r2SCAN+U predicts that barium nickel tantalate (P-3m1, no. 164) has a mean Bader charge (Ba) of 1.59 e, a mean Bader charge (Ni) of 1.38 e, a mean Bader charge (Ta) of 2.94 e and a mean Bader charge (O) of -1.34 e.

r²SCAN gives LiMgPd2In2 (P-3m1, no. 164) a mean Bader charge (Li) of 0.85 e, a mean Bader charge (Mg) of 1.56 e, a mean Bader charge (Pd) of -1.25 e and a mean Bader charge (In) of 0.05 e.

r²SCAN predicts that alpha-Zr5Si4 has a mean Bader charge (Zr) of 1.31 e and a mean Bader charge (Si) of -1.63 e.

r²SCAN predicts that TlPbVO5 (C2/c, no. 15) has a mean Bader charge (Tl) of 1.69 e, a mean Bader charge (Pb) of 1.52 e, a mean Bader charge (V) of 2.24 e and a mean Bader charge (O) of -1.09 e.

r²SCAN predicts that TiNb3V (P2_1/m, no. 11) has a mean Bader charge (Ti) of 0.84 e, a mean Bader charge (Nb) of -0.28 e and a mean Bader charge (V) of 0.00 e.

r²SCAN gives SrAg2O3 (Pmmn, no. 59) a mean Bader charge (Ag) of 0.84 e, a mean Bader charge (Sr) of 1.61 e and a mean Bader charge (O) of -1.10 e.

r²SCAN predicts that RbGdBeF6 (P2_1/m, no. 11) has a mean Bader charge (Rb) of 0.92 e, a mean Bader charge (Gd) of 2.38 e, a mean Bader charge (Be) of 1.78 e and a mean Bader charge (F) of -0.85 e.

r²SCAN gives Mn2Pd8In (C2/m) a mean Bader charge (Mn) of 0.91 e, a mean Bader charge (Pd) of -0.33 e and a mean Bader charge (In) of 0.83 e.